crystal, space group, system, theory, remark, result
rubidium strontium chloride RbSrCl3, "Pnma, No. 62", "(001) surface plane, slab thickness = 7.6 Å", rev-vdW-DF2, -, computed band gap 4.30 eV
Sn2Ge5C, Pm, "neutral H interstitial, 32-atom cell, from the pure elements", GGA-PBEsol, doubtful: a reported test of magnetic order or of stability may not show what is said of it, defect formation energy -0.38 eV
ordered Sr0.75Ca0.25Zn, "P4/mmm, No. 123", -, r2SCAN+SOC, -, density of states within about 0.4 eV of the Fermi level 0.680 states/eV per atom
lithium calcium gallium nitride LiCaGaN2, "P21/c, No. 14", -, PBEsol+D3(BJ), -, computed smallest direct gap 2.338 eV
In7NP6, Imm2, "neutral In vacancy (site 4 of 4), 28-atom cell, from the pure elements", PET-OMat-S (machine-learned potential), -, defect formation energy 3.77 eV
Ta3Pt4, I4/mmm, -, GGA-PBEsol, -, density of states within about 0.2 eV of the Fermi level 0.482 states/eV per atom; shear modulus (Hill average) 85.06 GPa; Young's modulus (Hill average) 230.4 GPa; elastic constant C11 317.6 GPa; elastic constant C12 278.4 GPa; elastic constant C13 190.0 GPa
HfZr3Ti4Al6, Imm2, -, MACE-MPA-0 (machine-learned potential), -, volume 18.1 Å³/atom
RuAl2 intermetallic, "I4/mmm, No. 139", "(001) surface plane, slab thickness = 4.2 Å", revTPSS, -, surface energy 1.94 J/m2
IrAsTe(110), "P21/c, No. 14", slab thickness = 13.1 Å, HSE06, doubtful: it includes the strain energy of another functional's geometry, surface energy 1.60 J/m2
Y3Ni2Si2, Immm, "(100) surface, 6.0 Å film", GGA-PBEsol, -, density of states within about 0.2 eV of the Fermi level 0.877 states/eV per atom
Pt13Ni3 intermetallic, "Amm2, No. 38", "substitutional Co on the Ni site (next to 2 Ni and 10 Pt), site fraction 1/6", GGA-PBEsol, -, lattice constant a 7.689 Å; lattice constant b 7.704 Å; lattice constant c 7.730 Å; mean distance from the doped site to its 12 nearest neighbours 2.694 Å; change in volume per atom 0.081 %
Mg2Zn2S3Te, "P3m1, No. 156", "neutral F interstitial, 32-atom simulation cell", HSE06, doubtful, computed widest gap near the Fermi level 1.029 eV; net spin moment of the cell 0.000 μB; largest spin moment on one atom 0.000 μB